Computed values

Task: estimate the rev-vdW-DF2 result for the reaction ZrHI<sub>3</sub>* → ZrI<sub>3</sub>* + H* on Al-terminated D023-ZrAl<sub>3</sub>(110).
Answer: length of the breaking Zr-H bond in the transition state 2.88 Å, TS imaginary mode frequency with a frozen slab (absolute value) 277 cm-1, q<sub>Bader</sub>(ads) at the TS -1.29 e and ZPE(TS) − ZPE(reactant state) -0.06 eV